Computed values

formula, symmetry, case, method, calculated VBM–CBM gap [eV]
Y3As2Bi, P-3m1, -, HSE06 hybrid DFT, 0.00
YAlO3, Pnma, +3% biaxial strain in the (100) plane, DD-PBE0, 7.64
Ga4B3N7, "R3, #146", -, HSE06 hybrid DFT, 4.70
In2Al3AsP4, "R3m, #160", (0001)-plane biaxial strain: -0.8%, HSE06 hybrid DFT, 1.36
CoIn6, "P4/mmm, #123", under uniaxial strain of +1% in the [100] direction, HSE06 hybrid DFT, 0.00
VMoB2, "Cc, #9", -, DFT (PBEsol), 0.00
ZnInAsS, "R3m, #160", lattice fixed to that of CdInAsS, B1WC, 0.59
HgGa4As4Se, "R3m, #160", -, DFT-LDA, 0.00